DFT results

1. SrRh3Zn2 (P6/mmm, hexagonal): HSE06 computed energy gap 0.0 eV
2. gallium vanadate (P2/c, monoclinic): HSE06 computed energy gap 2.9 eV
3. ScIrGa2 (Cmcm, orthorhombic), (110)-oriented surface, d_slab = 3.8 Å: rMS-RPBEl work function 3.6 eV
4. TaPd5Zn4 (P4/mmm, tetragonal), neutral zinc monovacancy (V_Zn) (site 1 of 2), periodic cell with 40 atoms: r²SCAN DOS within ~0.4 eV of EF 0.331 states/eV per atom